Simulation summary

We ran r2SCAN+rVV10 on the (100) surface of BiGaF8 (space group C2/m) and found that its ionisation energy I at the semilocal level is 10.41 eV and its depth of the conduction band minimum below the vacuum level in semilocal DFT is 8.00 eV.

We ran DFT (r2SCAN) on the (112) surface of LuUO4 (space group I41/amd) and found that its ionization potential is 4.47 eV.